Formula & Case & Theory & Remark & Result \\
\hline
low-density a-InGaZnO$_4$ (ρ = 5.24 g/cm³) & O atom (bonded to 1 In and 3 Zn; 2.84 Å from the defect) at an O vacancy (charge 0; the missing O was bonded to 1 Ga and 2 Zn; nearest metals Ga at 1.4 Å, Zn at 1.6 Å, Zn at 2.4 Å, Zn at 3.2 Å and In at 3.5 Å) & LAK on r2SCAN geometries & such values missed their lab check; a learned potential made the glass & ¹⁷O NMR quadrupolar coupling parameter C_Q -2.16 MHz \\
amorphous In-Ga-Zn oxide (In:Ga:Zn = 2:1:1) & O atom (bonded to 3 In; 3.89 Å from the defect) at an O vacancy holding one H (charge -1; as H on metal; the missing O was bonded to 1 Ga and 2 Zn; nearest metals Zn at 1.6 Å, Ga at 1.6 Å, Zn at 2.2 Å, Zn at 2.6 Å and In at 3.3 Å) & HSE06 on r2SCAN geometries & such values missed their lab check; a learned potential made the glass; the structure isn't a minimum in HSE06; it may ionize in a larger cell; metals trap two of the electrons, and in HSE06 such forms are almost never as stable as charge +1 & ¹⁷O NMR quadrupolar coupling parameter C_Q 5.70 MHz \\
amorphous In-Ga-Zn oxide (In:Ga:Zn = 5:1:6) & O atom (bonded to 2 In and 2 Zn; 3.11 Å from the defect) at interstitial H (charge +1; as a hydroxyl; nearest metals Zn at 2.4 Å, Zn at 2.6 Å, In at 2.7 Å, In at 2.9 Å and Zn at 3.0 Å) & HSE06 on r2SCAN geometries & such values missed their lab check; a learned potential made the glass & ¹⁷O NMR quadrupolar coupling parameter C_Q -2.69 MHz \\
amorphous In-Ga oxide (In:Ga = 2:1) & O atom (bonded to 1 In and 2 Ga; 2.76 Å from the defect) at an O vacancy holding one H (charge -1; as H on metal; the missing O was bonded to 2 In and 1 Ga; nearest metals In at 1.8 Å, In at 2.2 Å, Ga at 2.9 Å, Ga at 3.2 Å and Ga at 3.2 Å) & LAK on r2SCAN geometries & such values missed their lab check; a learned potential made the glass; it may ionize in a larger cell; metals trap two of the electrons, and in HSE06 such forms are almost never as stable as charge +1 & ¹⁷O NMR quadrupolar coupling parameter C_Q 4.62 MHz \\
a-InGaZnO (In:Ga:Zn = 10:1:1) & O atom (bonded to 4 In; 2.99 Å from the defect) at an O vacancy (charge +2; the missing O was bonded to 3 In and 1 Zn; nearest metals In at 2.5 Å, In at 2.5 Å, In at 2.6 Å, Zn at 2.7 Å and In at 3.3 Å) & r2SCAN & such values missed their lab check; a learned potential made the glass & ¹⁷O NMR quadrupolar coupling parameter C_Q 1.95 MHz; quadrupolar asymmetry 0.58 \\
a-InGaZnO (In:Ga:Zn = 3:1:1) & O atom (bonded to 2 In, 1 Ga and 1 Zn at 1.88 to 2.37 Å), quenched sample no. 3, free of defects & r2SCAN & such values missed their lab check; a learned potential made the glass & ¹⁷O NMR quadrupolar coupling parameter C_Q -1.98 MHz; quadrupolar asymmetry 0.71 \\
amorphous In-Ga-Zn oxide (In:Ga:Zn = 4:2:3) & O atom (bonded to 2 In and 1 Ga at 1.84 to 2.13 Å), defect-free, quenched sample 2 & r2SCAN & such values missed their lab check; a learned potential made the glass & ¹⁷O NMR quadrupolar coupling parameter C_Q 4.75 MHz; quadrupolar asymmetry 0.79 \\
a-InGaZnO (In:Ga:Zn = 1:3:2) & O atom (bonded to 1 In and 2 Ga at 1.84 to 2.09 Å), quenched sample no. 4, free of defects & r2SCAN & such values missed their lab check; a learned potential made the glass & ¹⁷O NMR quadrupolar coupling parameter C_Q 5.54 MHz; quadrupolar asymmetry 0.19 \\
In$_2$O$_3$ (amorphous) & O atom (bonded to 5 In; 2.94 Å from the defect) at an O vacancy holding one H (charge +1; as H on metal; the missing O was bonded to 3 In; nearest metals In at 1.9 Å, In at 2.0 Å, In at 2.9 Å, In at 3.6 Å and In at 3.7 Å) & HSE06 on r2SCAN geometries & such values missed their lab check; a learned potential made the glass & ¹⁷O NMR quadrupolar coupling parameter C_Q -1.57 MHz \\
amorphous oxide of In and Ga in the atomic ratio 1:2 & O atom (bonded to 1 In and 2 Ga; 2.82 Å from the defect) at interstitial H (charge -1; as H on metal; nearest metals In at 1.9 Å, In at 1.9 Å, Ga at 2.7 Å, Ga at 2.8 Å and Ga at 3.3 Å) & r2SCAN & such values missed their lab check; a learned potential made the glass; usually not the lowest form at this charge & ¹⁷O NMR quadrupolar coupling parameter C_Q 5.65 MHz; quadrupolar asymmetry 0.22 \\
amorphous oxide of In and Ga in the atomic ratio 1:1 & O atom (bonded to 4 In and 1 Ga; 3.11 Å from the defect) at an O vacancy holding one H (charge -1; as H on metal; the missing O was bonded to 4 In; nearest metals In at 2.1 Å, In at 2.3 Å, In at 2.3 Å, In at 2.6 Å and Ga at 3.1 Å) & r2SCAN & such values missed their lab check; a learned potential made the glass; it may ionize in a larger cell; metals trap two of the electrons, and in HSE06 such forms are almost never as stable as charge +1; the sign means little, as η is near 1 & ¹⁷O NMR quadrupolar coupling parameter C_Q -1.77 MHz; quadrupolar asymmetry 0.96 \\
amorphous oxide of Ga and Zn in the atomic ratio 1:1 & O atom (bonded to 1 Ga and 3 Zn; 3.61 Å from the defect) at interstitial H (charge -1; as a hydroxyl; nearest metals Ga at 2.2 Å, Ga at 2.4 Å, Zn at 2.4 Å, Zn at 2.6 Å and Zn at 2.7 Å) & r2SCAN & such values missed their lab check; a learned potential made the glass; metals trap two of the electrons, and in HSE06 such forms are almost never as stable as charge +1; includes a lasting rearrangement of the glass & ¹⁷O NMR quadrupolar coupling parameter C_Q -2.58 MHz; quadrupolar asymmetry 0.73 \\
a-InGaZnO (In:Ga:Zn = 3:1:2) & O atom (bonded to 2 In and 1 Ga at 1.82 to 2.16 Å), quenched sample no. 1, free of defects & LAK on r2SCAN geometries & such values missed their lab check; a learned potential made the glass & ¹⁷O NMR quadrupolar coupling parameter C_Q 4.00 MHz \\